Bi5Se8 [F-43m] by r²SCAN+rVV10 -> shear modulus 4 GPa, Young's modulus 13 GPa
MgZrNb$_{2}$O$_{8}$ [P2] by r²SCAN -> shear modulus 59 GPa, Young's modulus 158 GPa